At the rVV10 level, MgAlBF8 (Cm) shows an electron effective mass of 0.61 m_e.

According to GGA-PBEsol, K2Li2TiSe4 (C222) has an ε(0) of 11.5.

According to LDA, tetragonal SiS2 (I-42d) (+1% uniaxial strain along [100], other dimensions held) has a calculated electronic band gap of 3.01 eV.

According to r²SCAN, HfGe3O8 (P2/m) has a frequency of the lowest Γ-point optical mode (negative values denote imaginary frequencies) of 113.9 cm⁻¹, an orientation-averaged phonon thermal conductivity at 300 K of 20.96 W/(m·K) and an average lattice thermal conductivity of the isotopically pure crystal at 300 K of 21.39 W/(m·K).

According to r2SCAN+SOC, InGa3P2Sb2 (P3m1) ((0001) in-plane biaxial strain of -1.5%) has an average volume per atom of 25.2 Å^3/atom.

At the r²SCAN level, Na2GeMoN4 (I-4) shows an ε(0) of 12.5.

According to PET-OMAD-S (machine-learned potential), Al4PAs3 (P-4m2) (remark: without LO-TO splitting) has a highest-frequency Γ mode without LO–TO splitting of 425 cm⁻¹.

At the MACE-MPA-0 (machine-learned potential) level, Ag2In2TeS3 (C2) shows a frequency of the lowest Γ-point optical mode (negative values denote imaginary frequencies) of 31.49 cm⁻¹.

At the PET-OMat-S (machine-learned potential) level, Zr2PdSb3 (P-4m2) ((001) in-plane biaxial strain of -1.5%) shows an elastic strain energy of 4.523 meV/atom and a mean in-plane normal stress in the tension-positive convention of -2.186 GPa.

At the r²SCAN level, SrBiAgSe3 (Cmcm) (remark: doubtful) shows a harmonic average of the effective mass of holes over crystal directions of 0.401 m_e.

At the SCAN level, Ni2AuCu3 (P4/mmm) (remark: doubtful: it includes the strain energy of another functional's geometry) shows an E_form of 0.07 eV per atom.

According to GGA-PBEsol, ZrSi (Fm-3m) (remark: without LO-TO splitting) has a highest-frequency Γ mode without LO–TO splitting of 362 cm⁻¹.